According to TASK, O vacancy with added S near the amorphous SiO2/amorphous InGaZnO4 interface (model 2) (1.2 Å from interface 1 on the amorphous InGaZnO4 side) (remark: one site in one model; shallow levels aren't counted; includes a wider rearrangement of the stack; its depth differs with its charge) has a stable charge state q at E_F = E_V (amorphous InGaZnO4) of 2 e and an equilibrium defect charge in the n-type limit, E_F = E_C of amorphous InGaZnO4 of 0.00 e.